First-principles data

With r²SCAN+rVV10, we obtain for a surface Hf atom (bonded to 3 O and 4 F, and to F of the adsorbate; 2.2 Å below the adsorbate-free surface's top heavy atom) beside intact adsorbed MoF6 on fluorinated monoclinic HfO₂(1̄11) with a surface F density of 18.3 × 10¹⁴ cm⁻² (0.76 nm⁻² coverage) (remark: the surface is metastable, as it has a lower form; a bond of the surface opens) a shortest bond length Hf-O of 1.96 Å, a longest bond length Hf-O of 2.25 Å, a shortest bond length Hf-F of 2.04 Å, a longest bond length Hf-F of 2.37 Å and a bond length Hf-F (to the adsorbate) of 2.37 Å.